According to HSE06-D3//r²SCAN+rVV10, AlCl3/β-Si3N4(10-10) with 4.5 NH2 and 4.5 NH per nm² (adsorbed without dissociation, 0.76/nm²) (remark: not checked against measurements) has an adsorption energy with respect to 1/2 Al2Cl6(g) of -2.18 eV.
According to rev-vdW-DF2, AlMe3 adsorbed on Pt(111), with a quarter layer of O in fcc hollows (2×2) (adsorbed without dissociation, 0.94/nm²) (remark: not checked against measurements; at best metastable, as a reacted form is lower in r2SCAN+rVV10) has an E(adsorbate/surface) − E(surface) − ½E(Al2Me6) of -0.29 eV.
At the r²SCAN+rVV10 level, AlCl3 adsorbed on hydroxylated tetragonal SrTiO3(001), SrO-terminated, with 3.3 OH bridging two Sr and 3.3 lattice OH per nm² (adsorbed without dissociation, 0.83/nm²) (remark: not checked against measurements; the real surface's reconstruction is left out; the surface is metastable, as it has a lower form) shows an adsorption energy with respect to 1/2 Al2Cl6(g) of -3.60 eV.
According to vdW-DF2, Al(CH3)2Cl/Co(0001) (clean surface) (adsorbed without dissociation, 1.19/nm²) (remark: the same calculation in r2SCAN+rVV10 missed its lab check; partly dissociated, with a bond stretched by over 18%; at best metastable, as a reacted form is lower in r2SCAN+rVV10) has a ΔE_ads relative to ½ [Al(CH3)2Cl]2(g) of -0.21 eV.
At the r²SCAN+rVV10 level, the TMA precursor adsorbed on bare Ni(100) (adsorbed without dissociation, 1.04/nm²) (remark: this method missed its lab check; at best metastable, as a reacted form is lower in r2SCAN+rVV10) shows an E(adsorbate/surface) − E(surface) − ½E(Al2Me6) of -1.61 eV.
According to RPBE//r²SCAN+rVV10, the reaction Sb2(g) → Sb2* (adsorption of a growth species) on clean Ge(001)-(2×1) (2.56 nm² surface cell) (remark: not checked against measurements) has an energy of the adsorbed system relative to the separated surface and adsorbate of -2.29 eV.
According to r²SCAN+rVV10, the TMA precursor adsorbed on bare Pd(111) (adsorbed without dissociation, 0.95/nm²) (remark: this method missed its lab check; partly dissociated, with a bond stretched by over 18%) has an E(adsorbate/surface) − E(surface) − ½E(Al2Me6) of -1.82 eV.
According to rev-vdW-DF2, BH3 on bare NiSi(010), Miller indices referred to the Pnma cell with b as the short axis (adsorbed without dissociation, 0.89/nm²) (remark: not checked against measurements; may include a relaxation of the slab itself; the thin slab distorts; the surface is metastable, as it has a lower form) has an adsorption energy with respect to 1/2 B2H6(g) of -0.75 eV.
At the rev-vdW-DF2//r²SCAN+rVV10 level, the reaction GaCH3(g) → GaCH3* (adsorption of a growth species) on H-covered AlN(0001)-(2×2) surface with N adatoms (1.00 nm² surface cell) (remark: not checked against measurements; includes a rearrangement of the surface; other bonds change too) shows an energy of the adsorbed system relative to the separated surface and adsorbate of -1.62 eV.
According to ωB97M-V//r²SCAN+rVV10, AlMe2Cl adsorbed on hydroxylated wurtzite ZnO(0001), with 5.6 bridging OH per nm² (adsorbed without dissociation, 0.92/nm²) (remark: not checked against measurements; the slab has an unscreened polarization field; at best metastable, as a reacted form is lower in r2SCAN+rVV10; a bond of the surface opens) has a ΔE_ads relative to ½ [Al(CH3)2Cl]2(g) of -2.45 eV.
At the r²SCAN+rVV10 level, AlMe3 adsorbed on bare amorphous InGaZnO4 (adsorbed without dissociation, 0.86/nm²) (remark: not checked against measurements; one small patch, and a learned potential made the glass; at best metastable, as a reacted form is lower in r2SCAN+rVV10) shows an E(adsorbate/surface) − E(surface) − ½E(Al2Me6) of -1.94 eV.
At the ωB97M-V//r²SCAN+rVV10 level, BH3 adsorbed on the amorphous Al2O3 surface carrying 7.2 OH per square nanometre (adsorbed without dissociation, 0.90/nm²) (remark: not checked against measurements; one small patch, and a learned potential made the glass; the surface is metastable, as it has a lower form; a bond of the surface opens) shows an adsorption energy with respect to 1/2 B2H6(g) of -0.74 eV.
At the BEEF-vdW on rescaled rev-vdW-DF2 geometries level, atomic H on the Si-terminated PtSi(011) surface (axes b < a < c, 1.3 H atoms/nm², most stable site) (remark: the same calculation in rev-vdW-DF2 missed its lab check on pure metals; run without spin, though it may be magnetic) shows an Ead of H with μ_H = ½ E(H2) (gas-phase molecule, Ead < 0 exothermic) of -0.59 eV.
At the HSE06-D3(BJ) on r²SCAN+rVV10 geometries level, one Kr atom on free-standing monolayer h-BN with a ten-atom hole (two fused rings) whose 8 rim atoms each carry one H (the relaxed defect's two sides differ, and one is called the upper) (remark: r2SCAN+rVV10 missed its lab check on the few such cases measured) shows an adsorption energy (in its physisorption well on the upper side, negative if bound) of -0.123 eV and an adsorption energy (in its physisorption well on the way out below, negative if bound) of -0.108 eV.
At the rev-vdW-DF2//r²SCAN+rVV10 level, AlMe2Cl adsorbed on GaN(0001), with three F for every four top Ga atoms (adsorbed without dissociation, 0.95/nm²) (remark: not checked against measurements; the slab has an unscreened polarization field; at best metastable, as a reacted form is lower in r2SCAN+rVV10; a bond of the surface opens) shows a ΔE_ads relative to ½ [Al(CH3)2Cl]2(g) of -2.12 eV.
According to RPBE-D3(0) on r²SCAN+rVV10 geometries, an individual HCl molecule on an unsupported graphene monolayer containing a single-ring six-vacancy cluster with 6 O_C substitutions on its rim (remark: r2SCAN+rVV10 missed its lab check on the few such cases measured) has an energy of the physisorbed state relative to the separated adsorbate and surface of -0.252 eV.
According to rev-vdW-DF2, C(ads) on the Si-terminated (111) face of CoSi2 (C at its most stable site, 2.0 atoms/nm²) (remark: this method missed its lab check on pure metals; the thin clean slab is slightly more stable with its upper planes slid) has a C adatom binding energy (gas reference: CH4 − 2 H2, exothermic negative) of 3.23 eV.
According to rev-vdW-DF2 on r²SCAN+rVV10 geometries, one HF molecule on suspended single-layer h-BN with a tetravacancy (one N plus its three neighbors) whose 6 edge atoms are substituted with O (remark: r2SCAN+rVV10 missed its lab check on the few such cases measured) has an energy of the physisorbed state relative to the separated adsorbate and surface of -0.410 eV.
At the r²SCAN+rVV10 level, AlCl3 adsorbed on InP(100)-(2×2), ending in P dimers with one H each (adsorbed without dissociation, 0.72/nm²) (remark: not checked against measurements) shows an adsorption energy with respect to 1/2 Al2Cl6(g) of -1.11 eV.
At the RPBE on rescaled rev-vdW-DF2 geometries level, the Cl adatom on the mixed Al/Ni-terminated NiAl(110) surface (Cl at its most stable site, 1.4 atoms/nm²) (remark: the same calculation in rev-vdW-DF2 missed its lab check on pure metals) shows an adsorption energy (Cl taken from gaseous HCl minus ½ H2, negative if exothermic) of -0.65 eV.
According to RPBE//r²SCAN+rVV10, the reaction As4(g) → As4* (adsorption of a growth species) on clean germanium-terminated silicon (001) surface, 2×1 (2.36 nm² surface cell) (remark: not checked against measurements) has an energy of the adsorbed system relative to the separated surface and adsorbate of -0.20 eV.
At the rev-vdW-DF2 level, AlMe3 adsorbed on bare tetragonal W2N(001), of the β-Mo2N type (adsorbed without dissociation, 0.68/nm²) (remark: the same calculation in r2SCAN+rVV10 missed its lab check; the surface is metastable, as it has a lower form) shows an E(adsorbate/surface) − E(surface) − ½E(Al2Me6) of -2.22 eV.
At the RPBE-D3(0) on r²SCAN+rVV10 geometries level, one Kr atom on free-standing graphene with a six-atom hole (one ring) (remark: r2SCAN+rVV10 missed its lab check on the few such cases measured) shows an energy of the physisorbed state relative to the separated adsorbate and surface of -0.115 eV.
According to RPBE-D3//r²SCAN+rVV10, AlMe3 adsorbed on bare rutile TiO2(110) (adsorbed without dissociation, 0.87/nm²) (remark: not checked against measurements; partly dissociated, with a bond stretched by over 18%; depends on the slab's thickness; at best metastable, as a reacted form is lower in r2SCAN+rVV10) has an E(adsorbate/surface) − E(surface) − ½E(Al2Me6) of -0.86 eV.